{"formula": "otherwise Cl-saturated Ge(001)(2×1)", "case": "reaction SiH4(g) → SiH3* + H* (dissociative adsorption) at the two atoms of one dimer (bare Ge and bare Ge), 2.56 nm² cell", "xc": "transition-state theory on HSE06-D3(BJ)//r2SCAN+rVV10", "remark": "r2SCAN+rVV10 missed its lab check on barriers", "base-10 logarithm of the per-site rate (s⁻¹, per free site) of barrier crossing from the gas at 1 Torr and 300 °C": 3.2, "base-10 logarithm of the per-site rate (s⁻¹, per free site) of barrier crossing from the gas at 1 Torr and 400 °C": 3.2, "base-10 logarithm of the per-site rate (s⁻¹, per free site) of barrier crossing from the gas at 1 Torr and 500 °C": 3.3}
{"formula": "H-passivated 4H-SiC(0001̄) surface with bilayer steps", "case": "reaction SiCl2(g) + H* → SiHCl2* (insertion in a surface bond) at a surface Si atom at a step's edge, 2.62 nm² cell", "xc": "transition-state theory on rev-vdW-DF2//r2SCAN+rVV10", "remark": "not checked against measurements", "base-10 logarithm of the per-site rate (s⁻¹, per free site) of barrier crossing from the gas at 1 Torr and 1100 °C": 0.3, "base-10 logarithm of the per-site rate (s⁻¹, per free site) of barrier crossing from the gas at 1 Torr and 1350 °C": 0.6, "base-10 logarithm of the per-site rate (s⁻¹, per free site) of barrier crossing from the gas at 1 Torr and 1600 °C": 0.8, "log10 k (s⁻¹) for barrier crossing from the adsorbed state, 1100 °C": 8.7, "log10 k (s⁻¹) for barrier crossing from the adsorbed state, 1350 °C": 9.3, "log10 k (s⁻¹) for barrier crossing from the adsorbed state, 1600 °C": 9.7}
{"formula": "otherwise saturated H/Si(001)-(2×1) surface", "case": "reaction Si2Cl6(g) → Si2Cl5* + Cl* (dissociative adsorption) at the two atoms of one dimer (bare Si and bare Si), 2.36 nm² cell", "xc": "transition-state theory on r2SCAN+rVV10", "remark": "this method missed its lab check on barriers", "log10 reaction rate (s⁻¹ per free site, from the gas, 1 Torr, 400 °C)": 1.3, "log10 reaction rate (s⁻¹ per free site, from the gas, 1 Torr, 600 °C)": 1.0, "log10 reaction rate (s⁻¹ per free site, from the gas, 1 Torr, 800 °C)": 0.9, "log10 reaction rate (s⁻¹ per free site, from the gas, 1 Torr, 1000 °C)": 0.8, "log10 k for the surface reaction of the adsorbed reactant (k in s⁻¹, 400 °C)": 10.3, "log10 k for the surface reaction of the adsorbed reactant (k in s⁻¹, 600 °C)": 10.7}
{"formula": "chlorine-covered silicon (001) 2×1 surface", "case": "reaction GeH4(g) + Cl* → H* + GeH3Cl(g) (exchange with a surface group; the two bonds swap partners) at a surface Ge atom next to Si, 2.36 nm² cell", "xc": "transition-state theory on ωB97M-V//r2SCAN+rVV10", "remark": "not checked against measurements", "base-10 logarithm of the per-site rate (s⁻¹, per free site) of barrier crossing from the gas at 1 Torr and 400 °C": -7.1, "base-10 logarithm of the per-site rate (s⁻¹, per free site) of barrier crossing from the gas at 1 Torr and 600 °C": -4.8, "base-10 logarithm of the per-site rate (s⁻¹, per free site) of barrier crossing from the gas at 1 Torr and 800 °C": -3.3, "base-10 logarithm of the per-site rate (s⁻¹, per free site) of barrier crossing from the gas at 1 Torr and 1000 °C": -2.2}